{"compound": "β-Ga2O3", "system": "Si in an interstitial position (Si_i), [defect] = 1×10²⁰ cm⁻³, q = +4, ignoring scattering from mobile carriers", "method": "HSE06 (partly with r²SCAN force constants) + T-matrix and Boltzmann transport", "remark": "the same calculation in r2SCAN missed its lab check on dopants that give free carriers; the defect's scattering is probably a little low; rough, as a distortion around the defect is nearly unstable", "mean phonon relaxation rate due to defect scattering at 1.5 THz [ns⁻¹]": 110, "mean phonon relaxation rate due to defect scattering at 2 THz [ns⁻¹]": 230, "mean phonon relaxation rate due to defect scattering at 3 THz [ns⁻¹]": 310, "mean phonon relaxation rate due to defect scattering at 4 THz [ns⁻¹]": 240, "mean phonon relaxation rate due to defect scattering at 6 THz [ns⁻¹]": 230}
{"compound": "reaction Ti(CH3)2Cp2* → Ti(CH3)2(Cp)* + (Cp)* on Si-terminated C54-TiSi2(111) precovered with 13.2 H per nm²", "system": "simulation cell of 1.82 nm² in the surface plane", "method": "rev-vdW-DF2", "remark": "this method missed its lab check on clean surfaces' barriers; the surface itself rearranges; the layer rearranges into a lower form than its reference; the layer has a lower arrangement that the search missed; counts from the reactant's rearranged layer; the top may be too high, as its layer is in a higher form than the reactant's; the search may have missed a lower arrangement of the layer; may include a further rebuilding of the surface; a lower path may have been missed", "reaction barrier measured from the adsorbed reactant [eV]": 1.87}
{"compound": "chlorinated rutile TiO2(110), with 2.6 terminal Cl and 2.6 bridging Cl per nm²", "system": "etch step *TiCl + *O + HF(g) + H2O(g) → *TiCl-F + *O-H + H2O(g) (HF splitting its H-F bond over TiCl and O, with H2O as the proton's relay), 1.15 nm² cell", "method": "r²SCAN+rVV10", "remark": "not checked against measurements; includes the strain of a crowded layer; sensitive to the slab's thickness", "E_ads of both molecules together before reaction (negative if bound) [eV]": -2.21}
{"compound": "gas-phase dissociative electron attachment e⁻ + Rh(EtCp) → Rh + EtCp⁻", "method": "CCSD(T)//ωB97X-D3(BJ)", "remark": "not checked against measurements; a ground state's spin is unsure; an atom's spin-orbit lowering may be too small", "thermochemical threshold at 0 K [eV]": 1.56}
{"compound": "As monovacancy near the interface of Al2O3-capped, In-terminated InAs(001)", "system": "2.0 Å into the InAs from interface 1, the upper cation-terminated (001) face of InAs against Al2O3, at a site bonded to 4 In, Fermi level at the VBM of InAs, against grey As", "method": "HISS", "remark": "one site in one model; includes a wider rearrangement of the stack; not checked against measurements", "formation energy (q = -2) [eV]": 5.66}
{"compound": "amorphous In-Zn-O with In:Zn = 1:5", "system": "Zn atom (neighbours O at 1.95, 1.98 and 1.99 Å; H at 1.61 Å; nearest metal Zn at 2.82 Å; 1.61 Å from the defect) at interstitial H (charge -1; as H on metal; nearest metals Zn at 1.6 Å, Zn at 1.7 Å, Zn at 2.4 Å, Zn at 2.5 Å and In at 3.1 Å)", "method": "HSE06 on r²SCAN geometries", "remark": "such values missed their lab check; a learned potential made the glass; usually not the lowest form at this charge", "⁶⁷Zn quadrupolar coupling constant C_Q [MHz]": -8.8, "electric field gradient asymmetry parameter": 0.38}
{"compound": "amorphous SiO2 on rutile SnO2(101)", "system": "model's 39 Si atoms bonded to four O in the amorphous SiO2 in a stack", "method": "PBEsol on HSE06 geometries", "remark": "atoms' shifts narrowly missed their lab check; one small model of the interface; the frozen core made Si's shifts 12% too large in test molecules", "mean initial-state Si 2p binding energy shift relative to the average in the amorphous SiO2 interior [eV]": 0.03, "lowest initial-state contribution to the silicon 2p chemical shift from the mean peak position inside the amorphous SiO2 [eV]": -0.47, "highest initial-state Si 2p CLS from the average line in the interior of the amorphous SiO2 [eV]": 0.59}
{"compound": "amorphous-phase InGaZnO4", "system": "hydroxyl's O at interstitial H (charge +1)", "method": "LAK with a full core hole on r²SCAN geometries", "remark": "such values missed their lab check; a learned potential made the glass; some sites aren't minima in HSE06; some sites include a lasting rearrangement of the glass", "center of gravity of the O K-edge absorption between 528 and 548 eV, averaged over the 9 sites with 1 In and 1 Ga nearest neighbors (1 eV broadening, calibrated against the experimental ZnO peak) [eV]": 539.52, "center of gravity of the O K-edge absorption between 528 and 548 eV, averaged over the 12 sites with 1 In and 2 Zn nearest neighbors (1 eV broadening, calibrated against the experimental ZnO peak) [eV]": 539.43, "O K-edge onset shift relative to the same atom without the defect, averaged over 66 sites [eV]": 1.94, "displacement of the oxygen K-edge absorption threshold energy from the same atom's defect-free value, minimum over 66 sites [eV]": 1.20}
{"compound": "hydrogen loss from adsorbed SiHI3 (SiHI3* → SiI3* + H*) on the Ni/Si-terminated NiSi(010) slab with bulk axes b < a < c", "method": "RPBE//rev-vdW-DF2", "remark": "no saddle was found on the path; a reactant or product has no intact minimum", "E_max(proposed path) − E(gas-phase reactant) [eV]": -0.60}
{"compound": "α-cristobalite SiO2(101) slab with 4.9 single Si–OH groups per square nanometer of surface", "system": "reaction Si-O-H* + LaCp3 → Si-O-La(C5H5)2* + CpH (next cycle's ligand exchange; following O-H* + SiCl4 → O-SiCl3* + HCl and then O-SiCl3* + H2O → O-SiCl2(OH)* + HCl and then O-SiCl2(OH)* + H2O → O-SiCl(OH)2* + HCl and then O-SiCl(OH)2* + H2O → O-Si(OH)3* + HCl; the grafted Si is bonded to one O of the surface), periodic cell with a 1.63 nm² cross section", "method": "HSE06-D3(BJ)//r²SCAN+rVV10", "vacuum-aligned lowest empty level of the slab after reaction and purge of any gaseous product [eV]": -1.51}
{"compound": "NH3-assisted hydrolysis of the Ge–Si bond in the SiGe cluster model Ge(SiH3)2(OH)-SiH3 in aqueous solution", "system": "3 additional explicit water molecules, 1 M etchant, associative mechanism", "method": "r²SCAN-D4/SMD//B3LYP-D4", "remark": "this method missed its lab check; in ωB97M-V/SMD it lies below a neighboring minimum, so is no barrier from that side", "Gibbs free energy difference ΔG at 25 °C of transition state 1 (Ge-O formation accompanied by H transfer) with respect to the sum of the isolated reactants [kJ mol⁻¹]": 36.1}
{"compound": "wurtzite Zn0.67Mg0.33O with Se on 4.17% of the anion sites", "system": "stress-free, one quasi-random Zn32Mg16O46Se2 cell", "method": "HSE06 on r²SCAN+rVV10 geometries", "remark": "this method missed its lab check", "calculated energy band gap (counting any defect levels) [eV]": 2.82}
{"compound": "the gas-phase dissociative electron attachment e⁻ + CrCpF → CrCp⁻ + F", "method": "B2GP-PLYP-D3(BJ)//ωB97X-D3(BJ)", "remark": "not checked against measurements", "thermochemical threshold at 0 K [eV]": 4.74}
{"compound": "2 H at a regular Si–Si bond near the interface of SiO2 on Si0.5Ge0.5(001) held at the Si lattice constant by strain", "system": "at a depth of 1.6 Å in the Si0.5Ge0.5 from interface 1", "method": "r²SCAN", "remark": "one site in one model; one charge is only metastable; the passivant doesn't stay bonded at the defect; includes a wider rearrangement of the stack; its depth differs with its charge; the same calculation in HSE06 missed its lab check", "E(+2/0) − EV, with EV of Si0.5Ge0.5 [eV]": -1.42}
{"compound": "SiH2Cl2* → SiH2Cl* + Cl* on the Si-terminated MnP-type RhSi(011) surface (b < a < c setting) with 12.6 Si nm⁻² preadsorbed", "system": "simulation cell of 1.58 nm² in the surface plane", "method": "rev-vdW-DF2", "remark": "not checked against measurements; the surface itself rearranges; the search may have missed a lower arrangement of the layer", "energy of reaction with all species adsorbed separately [eV]": -0.77}
{"compound": "the aqueous cleavage of the Ge-Se bond of GeH2(OH)-SeGeH3 (a cluster model of GeSe) by water", "system": "3 further explicit waters, in pure water, direct path with no adduct", "method": "ωB97M-V/SMD//B3LYP-D4", "remark": "this method missed its lab check", "free energy of activation ΔG_act (25 °C, max. rise from reactants or any prior minimum) [kJ mol⁻¹]": 74.2, "log10 of the per-bond transition state theory rate in s⁻¹ at 25 °C in pure H2O": -0.2}
{"compound": "hydroxylated (-111) surface of monoclinic HfO2 (2.3 terminal OH/nm², 2.3 bridging OH/nm², 2.3 H2O/nm²)", "system": "reacted HCl (split into Cl (on Hf) and H (on O)), θ = 0.76 nm⁻²", "method": "r²SCAN on r²SCAN+rVV10 geometries", "remark": "other products may be lower", "change in the vacuum energy level from the adsorbate-free to the adsorbate-covered surface [eV]": 0.10}
{"compound": "hydrogen at the Σ5 (310)[001] symmetric tilt grain boundary in bcc tungsten", "system": "one impurity atom per 0.79 nm²", "method": "RPBE", "remark": "the same calculation in r2SCAN missed its lab check", "energy change on moving the solute from an interstitial site in bulk W to the most stable segregation site [eV]": -1.00}
{"compound": "aqueous complexation reaction [Mn(H2O)6]³⁺ + H2PO4⁻ = [Mn(H2PO4)(H2O)5]²⁺ + H2O", "system": "ligand, in any protonation state: phosphate", "method": "r²SCAN-D4/SMD//B3LYP-D4 with 12 explicit outer waters", "remark": "the same calculation in ωB97M-V/SMD missed its lab check; the method's mean absolute error on like measurements is 2.9 log units", "base-10 logarithm of the binding constant K at 25 °C": 1.4}
{"compound": "aqueous oxidation of the Ge-H bond of GeH(SiH3)2-H (a SiGe cluster model) by H2O2 with HF", "system": "one-step oxidation by 1 molar preassociated etchant with 3 added explicit waters", "method": "ωB97M-V/C-PCM//B3LYP-D4", "remark": "this method missed its lab check; B3LYP-D4 and ωB97M-V disagree, so the saddle may be misplaced; probably too high, as this functional overestimates saddles with a long O-O bond; ωB97M-V's barriers for Ge and SiGe are far above those from measured etch rates", "free energy of activation ΔG_act (25 °C, max. rise from reactants or any prior minimum) [kJ mol⁻¹]": 156.2, "lg(k/s⁻¹) per bond from Eyring theory at 25 °C and c(preassociated etchant) = 1 mol/L": -14.6}
{"compound": "Si0.5Ge0.5(100) passivated with OH on the Si end and H on the Ge end of every dimer, switching sides from one dimer to the next in the row", "system": "Zr atom (in C8H25N4Zr; bonded to 4 N, and to O of the surface) of reacted Zr(NMe2)4 (turned into C8H25N4Zr (with H from the slab, on O)), θ = 0.82 nm⁻²", "method": "r²SCAN+rVV10", "remark": "one random arrangement of the alloy; other products may be lower", "shortest Zr–N bond [angstrom]": 2.06, "longest Zr–N bond length [angstrom]": 2.54, "r(Zr_ads–O_surf) [angstrom]": 2.03, "vertical position with respect to the top non-H surface atom prior to adsorption [angstrom]": 2.0}
{"compound": "α-Al2O3", "space_group": "R-3c", "system": "substitutional Au on the Al site (Au_Al), overall spin moment 1 μB when the defect charge is +1, 2 μB when it is 0", "method": "HISS", "remark": "such values missed their lab check", "structural relaxation energy of the q = +1 state from the atomic positions of the q = 0 state [eV]": 1.46, "S (q = +1, from the q = 0 geometry)": 23, "effective vibrational quantum ħΩ at charge +1 along the generalized coordinate Q between charge states +1 and 0 [meV]": 55, "structural relaxation energy of the q = 0 state from the atomic positions of the q = +1 state [eV]": 1.62, "S (q = 0, from the q = +1 geometry)": 27, "effective vibrational quantum ħΩ at charge 0 along the generalized coordinate Q between charge states +1 and 0 [meV]": 53}
{"compound": "reaction Ir(MeCp)(cod)* + O* → Ir(cod)* + cyclo[C(CH3)(O)CHCHCHCH]* on Ir(111) precovered with 7.4 O per nm²", "system": "1.61 nm² cell, cod: 1,5-cyclooctadiene", "method": "harmonic transition-state theory on RPBE//rev-vdW-DF2", "remark": "includes a transfer of charge that depends on the cell, and is probably overstated; the barrier may be too high, as the path starts above the reactants' lowest state; the path may rise further; only an estimate, as no saddle converged; may be too fast, as any rise to the separated fragments isn't counted", "log10 of the forward reaction rate per site in s⁻¹ at unit coverages and 200 °C": -20.9, "log10 of the forward reaction rate per site in s⁻¹ at unit coverages and 300 °C": -14.9, "log10 of the forward reaction rate per site in s⁻¹ at unit coverages and 400 °C": -10.7}
{"compound": "amorphous Ga-Zn-O with Ga:Zn = 2:1", "system": "H atom (neighbours Ga at 1.61 Å (which has 3 O), Ga at 1.95 Å (4 O); nearest O at 2.58 and 2.63 Å) at an O vacancy holding one H (charge +1; as H on metal; the missing O was bonded to 3 Ga; nearest metals Ga at 1.7 Å, Ga at 2.1 Å, Ga at 3.0 Å, Ga at 3.0 Å and Zn at 3.1 Å)", "method": "HSE06 on r²SCAN geometries", "remark": "such values missed their lab check, which had only other elements; a learned potential made the glass", "C_Q(²H) [MHz]": 0.067, "electric field gradient asymmetry parameter": 0.31}